{"compound": "Cr_S in free-standing monolayer 2H-WS2", "method": "HSE06", "remark": "such sites, shapes and spins missed their lab check", "M_tot (spin only, q = +1) [μB]": 5, "shortest Cr–W interatomic distance at charge +1 [Å]": 2.90, "Bader charge of Cr for the defect in charge state +1 [e]": 0.75, "shortest Cr–W interatomic distance at charge 0 [Å]": 2.73, "Bader charge of Cr for the defect in charge state 0 [e]": 0.72, "shortest Cr–W interatomic distance at charge -1 [Å]": 2.73}
{"compound": "reaction AlCpCl2* → AlCpCl* + Cl* on Al-terminated Al3Ta(110)", "method": "rev-vdW-DF2", "TS Al···Cl distance (bond cleavage) [Å]": 5.52, "abs(ν_imag) at the TS, rigid slab [1/cm]": 37, "net Bader charge of the adsorbate at the transition state [e]": -1.30, "ΔE_ZPE‡ for the forward reaction [eV]": -0.02}
{"compound": "amorphous Si3N4 with 4.3×10¹⁴ cm⁻² NH2 and 4.3×10¹⁴ cm⁻² NH", "system": "benzoic acid adsorbed, 1.16 nm² supercell, gas pressure 10 Pa", "method": "transition-state theory on HSE06-D3(BJ)//r2SCAN+rVV10", "remark": "not checked against measurements; one patch of a glass that a learned potential made; the slab has a lower form", "lg θ_eq for molecular adsorption at 250 °C, with no reactions considered": -2.5}
{"compound": "reaction TaCl5(AsH3)(g) + e⁻ → TaCl5⁺(g) + AsH3(g) + 2e⁻", "method": "B2GP-PLYP-D3(BJ)//ωB97X-D3(BJ)", "remark": "not checked against measurements", "thermochemical threshold at 0 K [eV]": 10.91}
{"compound": "amorphous In-Zn oxide (In:Zn = 1:3)", "system": "O atom (bonded to 4 Zn; 3.42 Å from the defect) at interstitial H (charge -1; as H on metal; nearest metals Zn at 1.6 Å, Zn at 1.9 Å, In at 2.7 Å, Zn at 2.9 Å and Zn at 2.9 Å)", "method": "r²SCAN", "remark": "such values missed their lab check; a learned potential made the glass; usually not the lowest form at this charge; includes a lasting rearrangement of the glass", "electric quadrupole coupling constant C_Q of the O-17 nucleus [MHz]": 1.53, "electric-field-gradient (EFG) asymmetry η": 0.59}
{"compound": "free pair of neutral rubidium and technetium atoms", "system": "spin treatment: unrestricted, state: lowest found", "method": "scalar-relativistic CCSD(T)", "remark": "unlike r2SCAN's", "net unpaired electron count at an internuclear distance of 1.6 Å": 2, "net unpaired electron count at an internuclear distance of 1.8 Å": 2}
{"compound": "clean TiN(100) surface", "system": "reaction RuCp2 → C10H9Ru* + H* (by C-H scission, on the surface's metal atoms; RuCp2 = bis(cyclopentadienyl)ruthenium) at a full inhibitor layer of pyridine (bound by pyridine → C5H4N* + ½ H2; 4.5 per nm²), less one molecule per cell,, 1.78 nm² surface unit cell", "method": "optB88-vdW//r2SCAN+rVV10", "remark": "not checked against measurements; a higher saddle may lie on the way; from a constrained structure, not a true saddle; other bonds change too; the inhibitors move aside, over an unknown barrier", "apparent barrier (transition state vs. separated reactants) [eV]": 2.73, "activation barrier relative to the adsorbed state [eV]": 3.45, "increase in TS energy caused by the inhibitor, relative to the uninhibited surface, each at its best site [eV]": 2.06}
{"compound": "(0001) face of 4H-SiC with a single OH on every outermost silicon", "system": "reaction O-H* + SiMe3(NMe2) → O-SiMe3* + HNMe2 (SiMe3(NMe2) = (dimethylamino)trimethylsilane), 0.98 nm² supercell, gas pressure 10 Pa", "method": "transition-state theory on optB88-vdW//r2SCAN+rVV10", "remark": "r2SCAN+rVV10 missed its lab check on sticking probabilities; a higher saddle may lie on the way; on the hexagonally stacked one of this polytype's two terraces", "log10 of the site-normalised net rate (s⁻¹) at 150 °C, parallel reactions not considered": -17.4, "log10 of the site-normalised net rate (s⁻¹) at 250 °C, parallel reactions not considered": -15.1, "log10 of the site-normalised net rate (s⁻¹) at 350 °C, parallel reactions not considered": -13.5, "log10 of the site-normalised net rate (s⁻¹) at 450 °C, parallel reactions not considered": -12.3}
{"compound": "the gas-phase reaction Zn(OEt)2 → Zn(OEt) + OEt", "method": "a collision-limit estimate on CCSD(T)//PBE0-D3(BJ)", "remark": "not checked against measurements", "upper bound on log10(k∞/s⁻¹) at 200 °C": -20.6, "upper bound on log10(k∞/s⁻¹) at 300 °C": -13.4, "upper bound on log10(k∞/s⁻¹) at 400 °C": -8.4}
{"compound": "second intermediate in the aqueous cleavage of the Si-N bond of Si(SiH3)(NH2)2-NHSiH3 (a cluster model of silicon-rich nitride) by H3PO4", "system": "3 further explicit waters, etchant at 1 mol/L, associative path; at this point: adduct", "method": "ωB97M-V/SMD//B3LYP-D4", "Wiberg bond order (WBO) of the silicon–nitrogen bond to the leaving group": 0.78, "IAO atomic charge at the Si centre [e]": 1.37, "IAO partial charge of the leaving nitrogen atom [e]": -1.17, "Si-O Wiberg bond order (new bond)": 0.46}
{"compound": "cleavage of hydrogen from surface-bound SiH2Cl2, with SiHCl2 and H both staying adsorbed, on NiSi2(111) terminated by silicon", "method": "rev-vdW-DF2", "TS Si···H distance (bond cleavage) [Å]": 1.65, "abs(ν_imag) at the TS, rigid slab [1/cm]": 188, "net Bader charge of the adsorbate at the transition state [e]": -0.29, "ΔE_ZPE‡ for the forward reaction [eV]": -0.09}
{"compound": "reaction C6H6* → cyclo[CCHCHCHCHCH]* + H* on Si-terminated hexagonal MoSi2(10-11)", "method": "harmonic transition-state theory on rev-vdW-DF2", "remark": "this method missed its lab check on barriers", "log₁₀ of the forward rate constant k_f (s⁻¹) at 200 °C": 2.9, "log₁₀ of the forward rate constant k_f (s⁻¹) at 300 °C": 4.5, "log₁₀ of the forward rate constant k_f (s⁻¹) at 400 °C": 5.7, "log10 of the reverse rate constant in s⁻¹ at 300 °C, per site at unit coverages": 2.4, "reactive sticking coefficient at 300 °C (log10)": -6.5}
{"compound": "amorphous phase of In-Ga-Zn-O with 3:1:2 cation stoichiometry", "system": "O atom (neighbours Zn at 1.90 Å (which has 4 O), In at 2.11 Å (4 O), In at 2.17 Å (6 O), In at 2.29 Å (5 O); 2.57 Å from the defect) at an O vacancy holding two H (charge 0; as two H on metals; the missing O was bonded to 2 In and 1 Ga; nearest metals Ga at 1.8 Å, In at 2.1 Å, In at 2.4 Å, Ga at 3.4 Å and Zn at 3.5 Å)", "method": "r²SCAN", "remark": "such values missed their lab check; a learned potential made the glass", "electric quadrupole coupling constant C_Q of the O-17 nucleus [MHz]": 1.62, "electric-field-gradient (EFG) asymmetry η": 0.59}
{"compound": "clean (110) facet of Mo", "system": "reaction InMe3 → InMe2* + Me* (InMe3 = trimethylindium) at a full inhibitor layer of aniline (bound by aniline → C6H6N* + ½ H2; 2.6 per nm²), 1.54 nm² supercell, gas pressure 10 Pa", "method": "transition-state theory on r2SCAN+rVV10", "remark": "not checked against measurements; an unconfirmed saddle; with estimated vibrations", "log10 of the frequency factor for reaction of the adsorbed molecule in s⁻¹ at 250 °C": 10.8, "lg(k/s⁻¹) for the reaction starting from the adsorbed state, 250 °C": -6.4}
{"compound": "clean (110) facet of W", "system": "reaction Mo(NtBu)2(NMe2)2 → Mo(NtBu)2(NMe2)* + NMe2* (Mo(NtBu)2(NMe2)2 = bis(tert-butylimido)bis(dimethylamido)molybdenum) at a full inhibitor layer of acetic acid (bound by AcOH → C2H3O2* + ½ H2; 7.4 per nm²), 1.48 nm² supercell, gas pressure 10 Pa", "method": "transition-state theory on r2SCAN+rVV10", "remark": "not checked against measurements; from a constrained structure, not a true saddle; the final products' energy is unknown; the inhibitors move aside, over an unknown barrier; with estimated vibrations", "log10 of the site-normalised net rate (s⁻¹) at 150 °C, parallel reactions not considered": -84.4, "log10 of the site-normalised net rate (s⁻¹) at 250 °C, parallel reactions not considered": -69.6, "log10 of the site-normalised net rate (s⁻¹) at 350 °C, parallel reactions not considered": -59.4}
{"compound": "bare (100)-oriented silicon surface with asymmetric dimers in a primitive (2×2) pattern", "system": "Si atom (in H8NSi3; bonded to 3 H and N; Si-N 1.70 Å) of reacted trisilylamine (split into H8NSi3 (on Si) and H (on Si)), surface coverage 0.85 nm⁻²", "method": "r2SCAN+rVV10", "remark": "other products may be lower", "distance from Si to its nearest bonded H neighbour [Å]": 1.48, "length of the longest silicon–hydrogen bond [Å]": 1.57, "vertical distance above the highest heavy atom of the adsorbate-free surface [Å]": 1.9}
{"compound": "bare NiAl(110)", "system": "Si atom (bonded to H and 3 N) of intact adsorbed SiH(NMe2)3, coverage 1.08 per nm²", "method": "r2SCAN+rVV10", "remark": "at best metastable, as a reacted form is lower", "silicon–hydrogen bond length [Å]": 1.47, "distance from Si to its nearest bonded N neighbour [Å]": 1.71, "length of the longest silicon–nitrogen bond [Å]": 1.78, "vertical distance above the highest heavy atom of the adsorbate-free surface [Å]": 3.1}
{"compound": "Sn-O bond breaking by OH⁻(aq) in SnO2 modeled as a Sn(OH)3-OSn(OH)3 cluster", "system": "1 M etchant, +6 explicit H2O, hydrolytic cleavage", "method": "PBE0-D3(BJ)/SMD//B3LYP-D4", "remark": "this method missed its lab check; includes the metal's uptake of water; the metal may hold too few waters; forms with a further bridge, which can be much lower, were left out", "ΔG_RC relative to isolated reactants (T = 25 °C) [kJ mol⁻¹]": -137.9, "Gibbs free energy change from the separated reactants to the product complex at 25 °C [kJ mol⁻¹]": -110.8}
{"compound": "the gas-phase reaction Al(N(CH3)2)2(Me-amd) → AlH(N(CH3)2)(Me-amd) + CH3NCH2", "system": "Me-amd: N,N'-dimethylacetamidinate", "method": "transition-state theory on ωB97M-V//PBE0-D3(BJ) with Lindemann falloff", "remark": "this method missed its lab check on main-group rates", "log10(k_uni/s⁻¹) at 300 °C, 100 Pa N2 buffer gas": -6.7}
{"compound": "uptake of one C2H5NO2 molecule by [Ti(OH)4(H2O)2](aq) to produce [Ti(C2H4NO2)(OH)3(H2O)](aq) with loss of 2 H2O", "system": "ligand, in any protonation state: glycinate", "method": "r2SCAN-D4/SMD//B3LYP-D4 with 12 explicit outer waters", "remark": "not checked against measurements, and ωB97M-V/SMD's mean absolute error on binding constants is 1.8 log units", "logarithmic equilibrium constant log K at 25 °C": 5.7}
{"compound": "shorted metal-ferroelectric-metal structure of Pca2_1 Hf0.5Zr0.5O2(001) with Mo(110) as top and bottom electrodes", "system": "8 cation planes thick, ordered alloy, bcc Mo strained to fit the film, abrupt single-domain model, polarization counted from cubic fluorite, with 1/2 O removed and 1/2 N added for each outermost cation at its top interface", "method": "r2SCAN+rVV10", "remark": "not checked against measurements; such voltages were far off in lab checks, mostly with the wrong sign", "internal bias voltage at zero displacement field (top minus bottom electron barrier height) [V]": -0.11}
{"compound": "decomposition of adsorbed CH2OH to adsorbed CH2 and adsorbed OH on Al/Ir-terminated IrAl(110)", "method": "optB88-vdW//rev-vdW-DF2", "remark": "not checked against measurements", "reaction energy for separately adsorbed reactants and products [eV]": -0.28}
{"compound": "Ir(acac)3 adsorbed on Si-terminated IrSi(011) (axes b < a < c)", "system": "acac: acetylacetonate", "method": "RPBE//rev-vdW-DF2", "remark": "the same calculation in rev-vdW-DF2 missed its lab check", "binding energy to the surface (negative if bound) [eV]": 0.66, "formation energy relative to Ir(s), CH4(g), H2O(g) and H2(g) [eV]": 20.88}
{"compound": "clean (111) facet of Pt", "system": "reaction HfCpCl3 → Hf(C5H5)Cl2* + Cl* (HfCpCl3 = trichloro(cyclopentadienyl)hafnium), 1.07 nm² supercell, gas pressure 10 Pa", "method": "transition-state theory on optB88-vdW//r2SCAN+rVV10", "remark": "r2SCAN+rVV10 missed its lab check on sticking probabilities; its electronic state is in doubt; the product can fall back, so it assumes a further step that takes 1 s", "log10 of the site-normalised net rate (s⁻¹) at 150 °C, parallel reactions not considered": 1.5, "log10 of the site-normalised net rate (s⁻¹) at 250 °C, parallel reactions not considered": 0.4, "log10 of the site-normalised net rate (s⁻¹) at 350 °C, parallel reactions not considered": -1.8, "log10 of the site-normalised net rate (s⁻¹) at 450 °C, parallel reactions not considered": -3.5}